Simulation summary

We ran hybrid DFT (HSE06) on a neutral Cu interstitial in AgF3 [Im-3] (32-atom cell) and found that its density of states within about 0.4 eV of the Fermi level is 0.141 states/eV per atom. When the neutral point defect Cu(Pd) (next to 11 Cu and 1 Pd) in Pd3Cu13 [Amm2, no. 38] (32 atoms per supercell) is calculated with DFT (r2SCAN), the density of states within about 0.4 eV of the Fermi level is 0.287 states/eV per atom. We ran r²SCAN+SOC on CaYAuSn(110) [F-43m, no. 216] (5.2-Å-thick slab) and found that its ionization potential is 3.45 eV. When CaNiRuGe2 [I-4m2] is calculated with DFT (PBEsol), the lowest optical phonon at the zone centre (negative if imaginary) is 142.0 cm⁻¹.